Cd3STe2 [Imm2], -2% biaxial strain in the (001) plane by DFT (r2SCAN) => electron effective mass 0.10 m_e
Mo2CrTiN4 [P-3m1, No. 164] by DFT (PBEsol) => formation energy -0.9 eV/atom
FeCo3Ni3 [Cm, No. 8] by DFT (r2SCAN) => density of states within about 0.2 eV of the Fermi level 0.899 states/eV per atom, spin polarisation near the Fermi level -69.78 %, largest spin moment on one atom 2.904 μB
In4NP2As [Pm, No. 6], -2% (100) biaxial strain by DFT (r2SCAN) => longest distance from As to its first shell of neighbours 2.641 Å, strain normal to the (100) plane 1.165 %